Computed values

Task: estimate the r²SCAN result for an excess bromine atom in a-TaN (in one cell, at the highest saddle of the easiest endless path, with nearby atoms Ta 2.48, N 2.55, Ta 2.56, Ta 2.68, Ta 2.77, Ta 2.79, Ta 2.79, Ta 3.07 Å away) (remark: a learned potential made the glass; no mode is imaginary here, as the unstable one also moves the host).
Answer: lowest of the three Br vibrational frequencies with host atoms fixed 120 cm-1, partial-Hessian vibrational frequency (only the Br atom displaced, middle of three modes) 188 cm-1 and highest of the three normal-mode frequencies of bromine in a rigid host 272 cm-1